First-principles data

## Cd2Sn4Se5Te [P3m1]
r2SCAN results
ρ_calc: 6.323 g/cm^3
mean distance to the closest neighbouring atom: 2.946 Å
a: 4.247 Å
unit cell dimension c: 20.54 Å
average Cd-site bond length (6 nearest neighbors): 2.926 Å

## PdB [Cmcm]
r2SCAN results
ρ_calc: 9.327 g/cm^3
mean distance to the closest neighbouring atom: 2.009 Å
a: 3.479 Å
unit-cell edge length b: 7.666 Å
unit cell dimension c: 3.131 Å
average Pd-site bond length (7 nearest neighbors): 2.406 Å

## Zr2SnC MAX phase [P63/mmc]
r2SCAN results
ρ_calc: 7.191 g/cm^3
mean distance to the closest neighbouring atom: 2.511 Å
a: 3.378 Å
unit cell dimension c: 14.63 Å
average Sn-site bond length (6 nearest neighbors): 3.102 Å
observed: density = 7.16 g/cm³, a = 3.358, c = 14.57 Å (211 MAX phase)

## C15 NbCr2 [Fd-3m], uniaxially strained by +1% along [110]
r2SCAN results
ρ_calc: 7.954 g/cm^3
mean distance to the closest neighbouring atom: 2.572 Å
shortest Cr–neighbor distance in the first coordination shell: 2.434 Å
distance from chromium to the furthest atom in its first coordination sphere: 2.463 Å
mean strain normal to the load axis: -0.385 %
observed: unstrained NbCr2 (C15, Fd-3m): density = 7.7 g/cm³ (298 K)

## Ni2Co3Cu3Al2 [Pm]
r2SCAN results
ρ_calc: 7.637 g/cm^3
mean distance to the closest neighbouring atom: 2.457 Å
a: 4.584 Å
unit-cell edge length b: 2.539 Å
unit cell dimension c: 10.26 Å
angle β between the conventional lattice vectors a and c: 101.2 °

## Ti3Te [Pm-3n], uniaxially strained by +2% along [001]
r2SCAN results
ρ_calc: 6.416 g/cm^3
mean distance to the closest neighbouring atom: 2.658 Å
shortest Te–neighbor distance in the first coordination shell: 2.887 Å
distance from tellurium to the furthest atom in its first coordination sphere: 2.934 Å
mean strain normal to the load axis: -0.502 %

## Mg4CuO5 [I4/m]
r2SCAN results
ρ_calc: 4.319 g/cm^3
mean distance to the closest neighbouring atom: 2.082 Å
a: 6.659 Å
unit cell dimension c: 4.176 Å
average Mg-site bond length (6 nearest neighbors): 2.094 Å

## Cd3HgS4 [R-3m]
r2SCAN results
ρ_calc: 6.717 g/cm^3
mean distance to the closest neighbouring atom: 2.734 Å
a: 3.875 Å
unit cell dimension c: 37.98 Å
average Hg-site bond length (6 nearest neighbors): 2.767 Å

## Pt4CoCu3O8 [R-3m]
PBEsol results
ρ_calc: 11.25 g/cm^3
mean distance to the closest neighbouring atom: 1.926 Å
a: 5.735 Å
unit cell dimension c: 18.00 Å
average Pt-site bond length (2 nearest neighbors): 1.960 Å

## Ti3MoZn2 [Cmmm]
r2SCAN results
ρ_calc: 6.622 g/cm^3
mean distance to the closest neighbouring atom: 2.679 Å
a: 4.404 Å
unit-cell edge length b: 13.05 Å
unit cell dimension c: 3.231 Å
average Zn-site bond length (14 nearest neighbors): 2.909 Å

## K4WO5 [I4]
HSE06 results
ρ_calc: 3.857 g/cm^3
mean distance to the closest neighbouring atom: 2.157 Å
a: 8.055 Å
unit cell dimension c: 5.577 Å
average K-site bond length (6 nearest neighbors): 2.823 Å

## InPSTe2 [Imm2]
PBEsol results
ρ_calc: 5.660 g/cm^3
mean distance to the closest neighbouring atom: 2.714 Å
a: 3.894 Å
unit-cell edge length b: 5.722 Å
unit cell dimension c: 22.81 Å
average P-site bond length (6 nearest neighbors): 2.759 Å